Simulation summary

Y2RuIn (space group P4/mmm) | r2SCAN | average interband contribution to Im(ε) in the 800–2500 nm range 24
BaPtGe2Si (space group I4mm) | r2SCAN | average interband contribution to Im(ε) in the 800–2500 nm range 27